Simulation summary

When NiSi thermal ALD (NiCl2 pulse, then Si2H6 pulse) on the Ni/Si-terminated (010) face of NiSi, axes b < a < c (doses: 10 Pa for 2 s then 100 Pa for 10 s, with 5 s purges) is calculated with a mean-field microkinetic model on RPBE//rev-vdW-DF2 (worse than guessing on published processes) (remark: this model missed its lab check; growth may be false or begin too cold, as the functionals may put it too far downhill; growth from the precursor alone may be false; some by-products' volatility is assumed; saturation is unsure, as dense layers rebuild the surface; self-limited growth; the amount may depend on the film's assumed reach), the net GPC (Ni, 100 °C) is 14 atoms/nm², the net GPC (Si, 100 °C) is 14 atoms/nm², the net GPC (Ni, 200 °C) is 12 atoms/nm² and the net GPC (Si, 200 °C) is 13 atoms/nm².

When thermal ALD of Ni on Ni(111) using NiCp(NO) followed by O3 and then H2 (doses: 10 Pa for 2 s then 100 Pa for 10 s then 100 Pa for 10 s, with 5 s purges) is calculated with a mean-field microkinetic model on optB88-vdW//rev-vdW-DF2 (worse than guessing on published processes) (remark: this model missed its lab check; the model has no sink for the precursor's carbon, so any that stays limits growth; self-limited growth), the net GPC (Ni, 300 °C) is 3.9 atoms/nm² and the net GPC (Ni, 400 °C) is 4.2 atoms/nm².